DFT results

HSE run on CdZnIn4O8 (R3m), -0.8% biaxial strain in the (0001) plane finished: computed E_g^dir = 2.140 eV, E_strain = 1.450 meV per atom, avg. in-plane stress (+ = tension) = -2.205 GPa
HSE run on tetragonal Ca₃In₂O₆ (I4/mmm) finished: computed E_g^dir = 3.482 eV, hole eff. mass (directional harmonic avg.) = 0.843 mₑ
r²SCAN run on Cd3S2Se (Pmn21) finished: computed E_g^dir = 1.197 eV
CAM-B3LYP run on trigonal MgHg₂ZnS₄ (P3m1) finished: computed E_g^dir = 3.998 eV
GGA-PBEsol run on orthorhombic CsAuSe (Cmcm) finished: computed E_g^dir = 1.878 eV
r2SCAN0 run on monoclinic Ag₂HgSnS₃Se (Cm) finished: computed E_g^dir = 1.738 eV
DD-RSH-CAM run on monoclinic ScNbS₄ (P2/c) finished: computed E_g^dir = 0.873 eV
HSEsol run on monoclinic Cu₂ZnSnSeTe₃ (Cm), +3% equibiaxial strain in (001), other strain components zero (remark: doubtful) finished: computed E_g^dir = 0.441 eV
rVV10 run on triclinic CH₂N₄ (P1) finished: computed E_g^dir = 5.066 eV
rVV10 run on trigonal Ca₂In₂S₅ (P3̄m1), biaxially strained by -0.8% in the (0001) plane finished: computed E_g^dir = 0.521 eV
HSE run on monoclinic Cs₂KSc₃Te₆ (C2/m) finished: computed E_g^dir = 2.227 eV
LDA run on tetragonal SnCd₄Se₅ (I4̄), +3% equibiaxial strain in (001), other strain components zero finished: computed E_g^dir = 1.438 eV
PBEsol+U run on orthorhombic Zn₃Cd₂In₂S₈ (F222), biaxially strained by -3.6% in the (001) plane finished: computed E_g^dir = 1.204 eV
DSH run on monoclinic In₃GaP₃As (Cm), biaxially strained by -1.2% in the (001) plane finished: computed E_g^dir = 1.226 eV
revPBE0 run on rhombohedral Al₆BAs₇ (R3m) finished: computed E_g^dir = 1.701 eV
GGA-PBEsol run on monoclinic YInSc₂Al₂N₆ (Cm) finished: computed E_g^dir = 1.502 eV